DFT results

| compound | system | functional | remark | transition-state destabilisation relative to the clean surface, both energies referenced to the gas (positive = less stable) [eV] |
|---|---|---|---|---|
| the reaction Mo((CH3)3CN)2Cl2* + O* → Mo(CH3C(CH2)(CH3)N)((CH3)3CN)Cl2* + OH* on Mo(110) precovered with 9.1 O per nm² | 1.75 nm² cell | RPBE//rev-vdW-DF2 | the clean surface's cell may differ in width | 2.62 |
| reaction Rh(CH2CHCHCH2)(Cp)* → Rh(CH2CHCHCH)(Cp)* + H* on Rh(111) precovered with 12.7 H per nm² | A = 1.57 nm² | rev-vdW-DF2 | this method missed its lab check on clean surfaces' barriers; it binds differently on the clean surface | 1.39 |
| dissociation of adsorbed CH3OH into adsorbed CH3O and H on Ru(10-15) with 1.8 preadsorbed ethylbenzene molecules per nm² | 1.69 nm² cell, PhEt: ethylbenzene | r²SCAN+rVV10//rev-vdW-DF2 | the same calculation in rev-vdW-DF2 missed its lab check on clean surfaces' barriers; the clean surface's cell may differ in width | 0.33 |
| adsorbed WCl6 reacting with adsorbed Si to give adsorbed WCl5 plus adsorbed SiCl on the Si-terminated (112) surface of tetragonal WSi2 precovered with 14.5 Si per nm² | A = 1.24 nm² | RPBE//rev-vdW-DF2 | the surface itself rearranges; the search may have missed a lower arrangement of the layer | 0.54 |
| reaction Ir(CH2CHCHCH2)(Cp)* → Ir(CH2CHCCH2)(Cp)* + H* on Ir(211) precovered with 1.6 (Cp) per nm² | A = 1.82 nm² | RPBE//rev-vdW-DF2 | the clean surface was searched harder than the layer; it binds differently on the clean surface | 0.75 |
| reaction AlH3(N(CH3)3)* → AlH3* + N(CH3)3* on Al-terminated RuAl(100) precovered with 2.5 Me-amd per nm² | 1.61 nm² cell, Me-amd: N,N'-dimethylacetamidinate | rev-vdW-DF2 | this method missed its lab check on clean surfaces' barriers; only an estimate, as no saddle converged; the clean surface's cell may differ in width | 0.19 |